Calculations on C12H8FeN2 (P21/m) with r2SCAN+rVV10 yield an electron occupation of the 2p subshell per carbon atom of 2.8 and an occupied C 2p band center relative to the valence band maximum of -5.25 eV.

Calculations on LiSb3O4I2 (Amm2) with r²SCAN yield an electron occupation of the 5p subshell per iodine atom of 5.4 and an occupied I 5p band center relative to the valence band maximum of -1.70 eV.

With r²SCAN, we obtain for La3Y2Co2 (C2/m) an electron occupation of the 3d subshell per cobalt atom of 7.8 and a centre of gravity of the occupied Co 3d states with respect to the Fermi energy of -1.92 eV.

With r2SCAN+rVV10, we obtain for CsCeSeS (#187) an electron occupation of the 5p subshell per cesium atom of 6.0, an occupied Cs 5p band center relative to the valence band maximum of -9.53 eV, an electron occupation of the 5d subshell per cerium atom of 1.7, an electron occupation of the 4f subshell per cerium atom of 1.2, an occupied Ce 4f band center relative to the valence band maximum of -0.27 eV and an electron occupation of the 4p subshell per selenium atom of 4.8.